Simulation summary

Formula  Case  Theory  Remark  Result
bare rutile GeO2(110)  ordered monolayer of the thiol C6H6S (R-SH → RS* + H*, R = phenyl, H* on a surface anion), 2.8 molecules per nm², 1 per cell  rev-vdW-DF2  this kind of calculation missed its lab check; sensitive to the slab's thickness; such changes were mostly too negative  change in work function on coating (the step in the vacuum level, with no band bending) -1.67 eV
clean Ti(0001)  ordered monolayer of the amine C18H39N (R-NH2 → RNH2*, R = octadecyl), molecules packed at 4.49 per nm², 1 to a cell  rev-vdW-DF2  this kind of calculation missed its lab check; r2SCAN+rVV10's magnetism here may be an artefact; such changes were mostly too negative; without spin, though the layer may be magnetic  change in work function on coating -2.70 eV
bare tetragonal SrTiO3(001), SrO-ended  ordered monolayer of the sulfonic acid C8H18O3S (R-SO3H → RSO3* + H*, R = octyl, H* on a surface anion), 3.3 molecules per nm², 1 per cell  BEEF-vdW on rev-vdW-DF2 geometries  this kind of calculation missed its lab check; such changes were mostly too negative  change in work function on coating (the step in the vacuum level, with no band bending) 1.49 eV
pristine (110) face of NiAl  ordered monolayer of the alcohol C12H26O (R-OH → RO* + ½ H2, R = dodecyl), molecules packed at 3.46 per nm², 2 to a cell  BEEF-vdW on rev-vdW-DF2 geometries  this kind of calculation missed its lab check; such changes were mostly too negative  change in work function on coating -1.73 eV
bare Ta(110)  ordered monolayer of the thiol C6H5F9S (R-SH → RS* + ½ H2, R = 1H,1H,2H,2H-perfluorohexyl), 3.72 molecules per nm², 2 per cell  r²SCAN+rVV10 on rev-vdW-DF2 geometries  this kind of calculation missed its lab check; such changes were mostly too negative  change in work function on coating -0.62 eV
pristine (110) face of RuAl  ordered monolayer of the phosphonic acid C12H27O3P (R-PO(OH)2 → RPO3H* + ½ H2, R = dodecyl), molecules packed at 3.99 per nm², 1 to a cell  BEEF-vdW on rev-vdW-DF2 geometries  this kind of calculation missed its lab check; r2SCAN+rVV10's magnetism here may be an artefact; such changes were mostly too negative  change in work function on coating -1.71 eV
bare w-ZnO(10-10)  ordered monolayer of the carboxylic acid C12H25NO2 (R-COOH → RCOO* + H*, R = 11-aminoundecyl, H* on a surface anion), molecules packed at 4.47 per nm², 3 to a cell  optB88-vdW on rev-vdW-DF2 geometries  this kind of calculation missed its lab check; such changes were mostly too negative  change in work function on coating (the step in the vacuum level, with no band bending) -1.07 eV
clean Al(111)  ordered monolayer of the sulfonic acid C4H10O3S (R-SO3H → RSO3* + ½ H2, R = butyl), molecules packed at 3.63 per nm², 1 to a cell  r²SCAN+rVV10 on rev-vdW-DF2 geometries  this kind of calculation missed its lab check; such changes were mostly too negative; a thicker slab binds a little more weakly  change in work function on coating -0.63 eV
bare m-WO<sub>3</sub>(001) surface  ordered monolayer of the phosphonic acid C11H23O3P (R-PO(OH)2 → RPO3H* + H*, R = undec-10-enyl, H* on a surface anion), molecules packed at 3.69 per nm², 2 to a cell  rev-vdW-DF2  this kind of calculation missed its lab check; such changes were mostly too negative; protons moved, so the layer isn't quite the equation's product  change in work function on coating (the step in the vacuum level, with no band bending) -1.76 eV
bare Ag(111)  ordered monolayer of the carboxylic acid C12H24O3 (R-COOH → RCOO* + ½ H2, R = 11-hydroxyundecyl), 4.63 molecules per nm², 1 per cell  rev-vdW-DF2  this kind of calculation missed its lab check; such changes were mostly too negative  change in work function on coating 0.05 eV
bare Nb(110)  ordered monolayer of the carboxylic acid C9H18O2 (R-COOH → RCOO* + ½ H2, R = octyl), 4.34 molecules per nm², 1 per cell  rev-vdW-DF2  this kind of calculation missed its lab check; such changes were mostly too negative; a carboxylate has bent over, and binds through its carbon too  change in work function on coating -1.23 eV
bare monoclinic HfO2(001)  ordered monolayer of the thiol C6HF5S (R-SH → RS* + H*, R = pentafluorophenyl, H* on a surface anion), 2.53 molecules per nm², 2 per cell  optB88-vdW on rev-vdW-DF2 geometries  this kind of calculation missed its lab check; such changes were mostly too negative; the surface may rebuild to a lower form; includes a rearrangement of the surface  change in work function on coating (the step in the vacuum level, with no band bending) 0.58 eV
bare rutile SnO2(110)  ordered monolayer of the carboxylic acid C7H5F9O2 (R-COOH → RCOO* + H*, R = 1H,1H,2H,2H-perfluorohexyl, H* on a surface anion), 1.86 molecules per nm², 2 per cell  r²SCAN+rVV10 on rev-vdW-DF2 geometries  this kind of calculation missed its lab check; sensitive to the slab's thickness; such changes were mostly too negative  change in work function on coating (the step in the vacuum level, with no band bending) -1.59 eV
bare rutile TiO2(110)  ordered monolayer of the carboxylic acid C9H18O2 (R-COOH → RCOO* + H*, R = octyl, H* on a surface anion), 2.61 molecules per nm², 1 per cell  r²SCAN+rVV10 on rev-vdW-DF2 geometries  this kind of calculation missed its lab check; sensitive to the slab's thickness; such changes were mostly too negative  change in work function on coating (the step in the vacuum level, with no band bending) -1.45 eV
bare MgO(100)  ordered monolayer of the amine C10H6F17N (R-NH2 → RNH2*, R = 1H,1H,2H,2H-perfluorodecyl), 3.79 molecules per nm², 2 per cell  rev-vdW-DF2  this kind of calculation missed its lab check; such changes were mostly too negative  change in work function on coating (the step in the vacuum level, with no band bending) -0.40 eV
bare m-ZrO<sub>2</sub>(001) surface  ordered monolayer of the sulfonic acid C10H5F17O3S (R-SO3H → RSO3* + H*, R = 1H,1H,2H,2H-perfluorodecyl, H* on a surface anion), molecules packed at 1.86 per nm², 1 to a cell  optB88-vdW on rev-vdW-DF2 geometries  this kind of calculation missed its lab check; such changes were mostly too negative; the surface may rebuild to a lower form; includes a rearrangement of the surface  change in work function on coating (the step in the vacuum level, with no band bending) -0.34 eV